Formula & Symmetry & Functional & Result \\
\hline
Mo₃InLiO₈ & P3m1, #156 & r²SCAN+U & calculated Eg 2.22 eV \\
SrTeS₂ & C2/c, #15 & r²SCAN+rVV10 & 5s orbital population per Te atom (occupied states) 1.8; tellurium 5s band centre (filled states only, valence band top at zero) -11.22 eV; 5p orbital population per Te atom (occupied states) 3.8; tellurium 5p band centre (filled states only, valence band top at zero) -2.97 eV; 3p orbital population per S atom (occupied states) 4.9; sulfur 3p band centre (filled states only, valence band top at zero) -2.66 eV \\
Fe₄V & I4/m, #87 & r2SCAN & elastic stiffness constant C11 281 GPa; elastic stiffness constant C12 98.9 GPa; elastic stiffness constant C13 120 GPa; elastic stiffness constant C33 255 GPa; elastic stiffness constant C44 104 GPa; elastic stiffness constant C66 83.9 GPa \\
PtFeLi₄O₆ & C2, #5 & r²SCAN+U & net magnetic moment μ 0.33 μB/atom \\
AuFeBr₄ & P4̄2c, #112 & r²SCAN+U+rVV10 & conduction-band effective mass 8.20 mₑ \\
C5H12N2S & C2/c & r²SCAN+rVV10 shifted to the HSE06 gap & photon energy at which the direct absorption coefficient reaches 1 μm⁻¹ 4.36 eV; calculated blueshift of the absorption onset from the bandgap 0.13 eV; photon energy at which the direct absorption coefficient reaches 10 μm⁻¹ 4.53 eV; optical absorption coefficient for vertical transitions at a wavelength of 589 nm 0.00 per μm; theoretical maximum power conversion efficiency of a 0.5 μm thick solar cell from direct absorption 0.0 % \\
Co₂Ba₂CsF₁₁ & I4̄m2, #119 & r²SCAN+U & AFM ordering temperature (TN) 6.9 K; mean-field transition temperature TMF 113 K; Curie–Weiss temperature -116 K; spin-wave bandwidth 6.7 meV; speed of the fastest magnons 4.0 km/s; minimum spin-wave velocity 1.2 km/s \\
Ga₅AuTe₈ & P4̄2m, #111 & r²SCAN+rVV10 & average net Bader charge per Au atom -0.30 e; average net Bader charge per Ga atom 0.67 e; average net Bader charge per Te atom -0.38 e \\
FrP3O8 & P-3 & r2SCAN & electron density-of-states effective mass 0.48 mₑ; effective density of states at the conduction band edge at 300 K 8.5e+18 per cm³; energy separation to the next conduction band 1.63 eV; hole effective mass mp* 4.1 mₑ; mh* (DOS) 6.5 mₑ; effective density of states for holes at T = 300 K 4.1e+20 per cm³ \\
Mn2Ru & P63/mmc & r2SCAN & net magnetic moment μ 0.00 μB/atom \\
SnGaSr & P6₃/mmc, #194 & r2SCAN & resistivity–mean free path product along the worst axis 92.2 ×10⁻¹⁶ Ω m² \\
PbAs₂O₆ & P6₃/mcm, #193 & r²SCAN shifted to the HSE06 gap & photon energy at which the direct absorption coefficient reaches 1 μm⁻¹ 4.33 eV; calculated blueshift of the absorption onset from the bandgap 0.37 eV; photon energy at which the direct absorption coefficient reaches 10 μm⁻¹ 5.12 eV; optical absorption coefficient for vertical transitions at a wavelength of 589 nm 0.00 per μm; theoretical maximum power conversion efficiency of a 0.5 μm thick solar cell from direct absorption 0.0 % \\
NiTh & Pnma, #62 & r2SCAN & average Bader volume of Th 24.3 Å³; average Bader volume of Ni 18.6 Å³ \\
LaPt2 & Cmcm & r2SCAN & D(EF) with spin-orbit interaction 0.42 per eV per atom; atomisation energy per atom including spin-orbit effects 5.81 eV per atom \\
Al₃VSc₂ & R3̄m, #166 & r2SCAN & electronic DOS at the Fermi energy 0.52 per eV per atom \\
AuCoLaGe₂ & I4̄m2, #119 & r2SCAN & net magnetic moment μ 0.34 μB/atom \\